{"formula": "amorphous SiO2 with 4.1 F per nm²", "case": "O atom (in C4H12HfO4; bonded to C and Hf; one of 3 alike) of reacted Hf(OMe)4 (split into C3H9HfO3 (on O) and CH3O (on Si)), coverage 0.69 per nm²", "xc": "HSE06 ΔSCF on r2SCAN+rVV10 geometries", "remark": "its lab check passed, but had no case like this; one small patch, and a learned potential made the glass; the surface is metastable, as it has a lower form; other products may be lower", "core-level O 1s binding energy (from the vacuum level of the adsorbate-free surface, calibrated to one measured line) [eV]": 536.85, "core-level O 1s binding-energy shift (relative to the substrate's own line) [eV]": -1.95}
{"formula": "amorphous HfO2 with 6.7 OH per nm²", "case": "bis(cyclopentadienyl)dimethylhafnium adsorbed, 1.19 nm² cell", "xc": "r2SCAN+rVV10", "remark": "one patch of a glass that a learned potential made", "change in the cell's dipole moment on adsorption (positive if its positive end points outward) [e Å]": -0.07, "zero-point correction to the adsorption energy [eV]": 0.03, "harmonic entropy of adsorption (250 °C, 1 bar) [J/(mol K)]": -190}
{"formula": "Co1 Si2", "sg": "Fm-3m", "case": "fluorite phase, relaxed tensile test along [100], constant confining pressure of 8 GPa, σ and ε referenced to the hydrostatically compressed crystal", "xc": "r2SCAN meta-GGA", "remark": "run without spin, though a magnetic state lies lower at the highest stress; past the first instability in r2SCAN", "transverse strain (perpendicular to the load and to [010], at 60% tensile strain) [%]": -10.9, "transverse strain (perpendicular to the load and to [010], at 62.5% tensile strain) [%]": -11.1, "transverse strain (perpendicular to the load and to [010], at 65% tensile strain) [%]": -11.2, "transverse strain (perpendicular to the load and to [010], at 67.5% tensile strain) [%]": -11.4, "transverse strain (perpendicular to the load and to [010], at 70% tensile strain) [%]": -11.4}
{"formula": "O dangling bond (backed by one Si) near the interface of SiO2 on the polar faces of 4H-SiC", "case": "3.3 Å into the amorphous SiO2 from interface 1, the Si face, (0001), of 4H-SiC against SiO2, total charge 0, reaction: O-H + H′2 → O-H′ + HH′", "xc": "r2SCAN meta-GGA", "remark": "one path at one site in one model; only H's modes are counted; the same calculation in HSE06 missed its lab check", "zero-point correction to the forward barrier (with hydrogen) [eV]": 0.073, "zero-point correction to the forward barrier (with deuterium) [eV]": 0.052, "zero-point correction to the reverse barrier (with hydrogen) [eV]": 0.073, "zero-point correction to the reverse barrier (with deuterium) [eV]": 0.052, "zero-point correction to the reaction energy (with hydrogen) [eV]": 0.000, "zero-point correction to the reaction energy (with deuterium) [eV]": 0.000}
{"formula": "amorphous Ga-Zn mixed oxide with a molar Ga-to-Zn ratio of 1:1", "case": "Ga atom (bonded to 4 O; 2.86 Å from the defect) at an O vacancy holding two H (charge +2; as one H on metal and a hydroxyl; the missing O was bonded to 2 Ga and 2 Zn; nearest metals Ga at 1.8 Å, Zn at 2.6 Å, Zn at 2.9 Å, Ga at 3.0 Å and Zn at 3.1 Å)", "xc": "HSE06 on r2SCAN geometries", "remark": "such values missed their lab check; a learned potential made the glass", "quadrupole coupling C_Q of ⁷¹Ga [MHz]": -17.8}
{"formula": "Pca2_1 HfO2:(Y,Ce) with 6.25% Y and 3.12% Ce on the cation sublattice and 1.56% charge-compensating V_O on the O sublattice", "case": "fully relaxed, one Hf29Y2CeO63 SQS, uniform switching through the tetragonal P4_2/nmc structure", "xc": "HSE06 on r2SCAN+rVV10 geometries", "theoretical band gap (at the transition state) [eV]": 4.02}
{"formula": "T-phase (P4mm) BaTiO3 (001) layer between two grounded Rh (001) contacts", "case": "16 cation planes thick, ending in TiO2 below and BaO above, fcc Rh strained to fit the film, abrupt single-domain model, polarized toward the top interface, planes counted from the interface that the polarization points away from", "xc": "r2SCAN+rVV10", "remark": "not checked against measurements", "density of states at the Fermi level in cation plane 7 [per eV per cation]": 1.5e-05, "density of states at the Fermi level in cation plane 8 [per eV per cation]": 2e-07, "density of states at the Fermi level in cation plane 9 [per eV per cation]": 3.1e-06, "density of states at the Fermi level in cation plane 10 [per eV per cation]": 6.6e-08, "density of states at the Fermi level in cation plane 11 [per eV per cation]": 3.9e-05, "density of states at the Fermi level in cation plane 12 [per eV per cation]": 2.5e-06}
{"formula": "GaAs", "sg": "F-43m", "case": "in shear on (001) along [100], other stresses relaxed", "xc": "r2SCAN meta-GGA", "true shear stress (at 1.4% shear strain) [GPa]": 0.85, "true shear stress (at 3.5% shear strain) [GPa]": 2.10, "true shear stress (at 7% shear strain) [GPa]": 4.16, "true shear stress (at 10.5% shear strain) [GPa]": 6.18, "true shear stress (at 14% shear strain) [GPa]": 8.07, "true shear stress (at 17.5% shear strain) [GPa]": 9.78}
{"formula": "neutral complex [Cd(OH)2(H2O)3] in water", "case": "distorted square pyramid, spin multiplicity 1", "xc": "B3LYP-D4/C-PCM with no outer waters", "O-H bond length of the most positive H [Å]": 0.971, "zero-point energy [kJ/mol]": 245.7, "coordination number of Cd": 5}
{"formula": "a-InGaZnO4 with 6.9 surface OH sites per nm²", "case": "band of the O-H stretch of OH bonded to Ga (one mode per cell), 1.2 nm² per periodic cell", "xc": "rev-vdW-DF2", "remark": "one small patch, and a learned potential made the glass", "mean length of the stretching bonds [Å]": 0.973}
{"formula": "Ru65O35 as a non-crystalline solid", "case": "melt-and-quench method", "xc": "GGA-PBEsol", "remark": "not fully relaxed; a learned potential made the glass", "shortest distance from O to the nearest O [Å]": 2.31, "shortest distance from O to the nearest Ru [Å]": 1.79, "shortest distance from Ru to the nearest Ru [Å]": 2.36}
{"formula": "t-phase ZrO2 (P42/nmc) with 6.25% Ga (cation-site basis) and 1.56% compensating O vacancies (O-site basis)", "case": "epitaxial constraint: polar phase (111), biaxial strain +2%, orientation of lowest energy for this phase, 1 SQS, Zr30Ga2O63", "xc": "r2SCAN+rVV10", "remark": "the tetragonal cell is distorted, and is tetragonal only on average", "mean Born effective charge of Ga [e]": 3.30, "mean Born effective charge of Zr [e]": 5.35, "mean Born effective charge of O [e]": -2.65}
{"formula": "otherwise H-covered Si(001)-2×1", "case": "band of the symmetric Ge-H stretch of GeH3 bonded to Ge (2 modes per cell) at the reacting site after the step Ge2H6(g) → GeH3* + GeH3* (at the two atoms of one dimer (bare Ge and bare Ge)), 2.4 nm² cell", "xc": "GGA-PBEsol", "remark": "not checked against measurements; the product may have lower forms; rough, from few k-points", "infrared intensity (per cell, summed over both in-plane directions) [km/mol]": 97}
{"formula": "Rh(211): cyclo[CCHCHCHCH]* → cyclo[CCCHCHCH]* + H*", "xc": "harmonic transition-state theory on r2SCAN+rVV10//rev-vdW-DF2", "remark": "the same calculation in rev-vdW-DF2 missed its lab check on barriers; the slab's lower magnetic state isn't used", "log10 of the forward rate constant in s⁻¹ (200 °C)": 4.6, "log10 of the forward rate constant in s⁻¹ (300 °C)": 6.1, "log10 of the forward rate constant in s⁻¹ (400 °C)": 7.2, "log10 of the backward rate constant in s⁻¹ (300 °C, per site at unit coverages)": 7.4}
{"formula": "diamond-cubic Ge", "sg": "Fd-3m", "case": "P on Ge's site next to interstitial F, in its lowest form at each charge", "xc": "DD-r2SCAN", "relaxation volume (charge 0) [Å³]": 3.5, "slope of the formation energy with tensile biaxial strain in the (001) plane (charge 0) [meV/%]": -21, "slope of the formation energy with tensile strain under uniaxial stress along [110] (charge 0, minimum over orientations) [meV/%]": -13, "slope of the formation energy with tensile strain under uniaxial stress along [110] (charge 0, maximum over orientations) [meV/%]": -7}
{"formula": "amorphous multicomponent oxide with In, Ga and Zn cations in a mole ratio of 5:1:6", "case": "O atom (bonded to 2 In and 2 Zn; 3.42 Å from the defect) at an O vacancy holding one H (charge -1; as H on metal; the missing O was bonded to 1 In, 1 Ga and 2 Zn; nearest metals Zn at 1.9 Å, Ga at 1.9 Å, In at 2.2 Å, Zn at 2.3 Å and Zn at 3.4 Å)", "xc": "r2SCAN meta-GGA", "remark": "such values missed their lab check; a learned potential made the glass; it may ionize in a larger cell; metals trap two of the electrons, and in HSE06 such forms are almost never as stable as charge +1", "quadrupole coupling C_Q of ¹⁷O [MHz]": -2.64, "field-gradient asymmetry η": 0.79}